Simulation summary

the Ba-Pd-Tl compound Ba5PdTl2 (space group Fmmm) (species: C2H2 H2) was studied in r²SCAN, where its energy given off on taking up C2H2 equals 4.45 eV per molecule, its mass that the first step takes up as C2H2 equals 0.9 %, its energy given off on taking up H2 equals 1.76 eV per molecule and its mass that the first step takes up as H2 equals 0.03 %.